Simulation summary

| formula | case | method | remark | B 1s XPS peak position on a Fermi-referenced binding-energy scale calibrated with one measured line [eV] |
|---|---|---|---|---|
| clean Rh(111) surface | B atom (bonded to 3 Cl, and to Rh of the surface) of intact adsorbed BCl3, coverage 1.01 per nm² | r²SCAN ΔSCF on r²SCAN+rVV10 geometries | its lab check passed, but had no case like this; at best metastable, as a reacted form is lower | 190.91 |